Simulation summary

| compound | space group | system | method | remark | result |
|---|---|---|---|---|---|
| MgZnC2N4 | P2/m | - | PBEsol | - | V/N 10.7 Å³/atom |
| CaNiRuGe2(100) | I-4m2 | 6.0 Å film | HSE06 | - | vacuum work function 4.15 eV |
| Ca3CoMnO6 | R-3c | neutral Co-site vacancy (V_Co), 44-atom cell | HSE06 | - | calculated energy separation between the highest filled and lowest empty states 1.077 eV; net spin magnetisation per cell 23 μ_B; maximum atom-resolved spin moment 3.021 μ_B |
| TiAlNb2C4 | C2/m | - | PBEsol | without LO-TO splitting | highest optical phonon frequency at Γ 722 cm⁻¹ |
| FeIr2Pt(100) | I-4m2 | 5.7 Å film | HSE06 | - | calculated energy band gap 0.00 eV |
| Na2BaSiSe4 | I-42m | neutral antisite Se on the Si sublattice (Se_Si), 32-atom cell | HSE03 | - | calculated largest gap near E_F 1.611 eV; calculated energy separation between the highest filled and lowest empty states 1.611 eV |
| Pd3PtAu2Zn2 | I4mm | - | r2SCAN | - | enthalpy of formation -0.38 eV atom⁻¹ |
| Ti3SiN2 | P63/mmc | Sn substitutional on Si (Sn_Si), 1 in 8 | PET-OMAD-S (machine-learned potential) | - | substitution energy E_sub 0.97 eV |
| TaV2W3 | P4/mmm | Re substitutional on W (Re_W) (next to 8 V and 6 W), 1 in 12 | HSE06 | doubtful: it includes the strain energy of another functional's geometry | substitution energy E_sub -1.02 eV |
| Ca2PdIn | P4/mmm | Hg substitutional on In (Hg_In), 1 in 8 | vdW-DF-cx | doubtful: it includes the strain energy of another functional's geometry | substitution energy E_sub -0.59 eV |
| Cs2RbFeF6(110) | Fm-3m | 9.7 Å film | r2SCAN+rVV10 | - | maximum atom-resolved spin moment 4.167 μ_B |
| Ti3Nb2C2N3 | I4/mmm | - | HSE06 | - | calculated energy band gap 0.00 eV |
| La6Ni4N6SbP3 | Amm2 | - | PET-OMat-S (machine-learned potential) | - | enthalpy of formation -1.14 eV atom⁻¹ |
| Ta4W2Mo3 | P-3m1 | - | PET-OMat-S (machine-learned potential) | - | elastic stiffness c44 88.54 GPa; Hill-averaged Poisson ratio 0.349 |
| Ga4GeSb2Te | I-42m | Al substitutional on Ga (Al_Ga), 1 in 16 | HSEsol | - | calculated largest gap near E_F 0.829 eV; calculated energy separation between the highest filled and lowest empty states 0.829 eV |
| CsCaCO3F | P-62m | B substituting for C (site 2 of 2), 1 in 6 | r2SCANh | - | calculated largest gap near E_F 5.403 eV; calculated energy separation between the highest filled and lowest empty states 0.466 eV; net spin magnetisation per cell 1 μ_B; maximum atom-resolved spin moment 0.258 μ_B |
| Na2ThP2 | P-3m1 | - | LDA | - | calculated largest gap near E_F 1.319 eV; calculated energy separation between the highest filled and lowest empty states 1.319 eV |
| Rh4Pd | Immm | - | r2SCAN | - | electronic density of states near the Fermi level (within about 0.2 eV) 1.414 states/eV per atom |
| BaCrO4 | I41/amd | (100) surface, 3.9 Å film | HSE06 | - | surface energy γ 0.21 J m⁻² |
| Ga2AlBAs4 | R3m | - | SevenNet-0 (machine-learned potential) | - | bulk modulus 66 GPa |
| MnAlB(010) | C2/m | 8.7 Å film | PBEsol | - | magnetic moment 0.25 Bohr magnetons per atom |
| Nb3S4 | P-3m1 | sheet, 1 layer | MACE-MPA-0 (machine-learned potential) | doubtful: it includes the strain energy of another functional's geometry | enthalpy of formation -1.05 eV atom⁻¹ |
| Ba3Nb2O7 | I4/mmm | Ta substitutional on Nb (Ta_Nb), 1 in 4 | r2SCAN+rVV10 | - | electronic density of states near the Fermi level (within about 0.4 eV) 0.253 states/eV per atom |
| Y4AsTe3(100) | I4/mmm | 6.0 Å film | HSE06 | doubtful | electronic density of states near the Fermi level (within about 0.2 eV) 0.402 states/eV per atom |